Formula, Symmetry, Case, Theory, Remark, Result
amorphous In-Ga-Zn oxide (In:Ga:Zn = 1:3:2), -, "O atom (bonded to 2 In, 1 Ga and 1 Zn at 1.85 to 2.41 Å), defect-free, quenched sample 5", HSE06 on r2SCAN geometries, such values missed their lab check; a learned potential made the glass, NQCC C_Q for ¹⁷O 2.80 MHz
alpha-Al₂O₃, "R3̄c, rhombohedral", "interstitial H paired with Cl incorporated on the O sublattice, charge 0, atom: Al with 1 H at 1.54 Å, 4 O at 1.79 to 2.30 Å and 1 Cl at 2.38 Å, 1.5 Å from the defect", HSE06 ΔSCF on r2SCAN geometries, "such values missed their lab check, which had only other elements", Al 2p BE shift vs. pristine crystal -0.22 eV